Simulation summary

Q: What does r²SCAN give for CaRu2Se5 (space group Pca21)?
A: The volume is 20.5 Å³/atom.